First-principles data

GGA-PBEsol gives O substituting for N in Ba3FeN3 (P63/m) (1 in 12) a unit cell dimension a of 7.907 Å, a unit-cell edge length c of 5.513 Å, a mean distance between the dopant and the closest atom of 1.838 Å and a relative change in mean atomic volume of -0.543 %.
r²SCAN predicts that BaI2O6 (C2/c) has a unit cell dimension a of 12.56 Å, a b-axis lattice constant of 7.989 Å and a unit-cell edge length c of 8.538 Å.
r²SCAN gives Au4Hf2ZrSn4 (Fmm2) a unit cell dimension a of 9.112 Å, a b-axis lattice constant of 9.113 Å and a unit-cell edge length c of 12.77 Å.
r²SCAN gives inverse spinel NiFe2O4 (Imma) a unit cell dimension a of 5.929 Å, a b-axis lattice constant of 5.959 Å and a unit-cell edge length c of 8.351 Å.